DFT results

1. a-ZrO₂ covered by crystalline PtTc, with 2 interfacial O atoms per nm²: DFT-r2SCAN (remark: a learned potential made the glass; this method failed its lab check) effective work function of the metal on the dielectric 4.867 eV
2. CuPd (110) on top of rock salt-type titanium nitride (001): r²SCAN+rVV10 W_sep 2.46 J/m2, work of adhesion W_ad (at most 2γ_metal) 2.46 J/m2, equilibrium contact angle 75 deg, metal–substrate distance 2.23 Å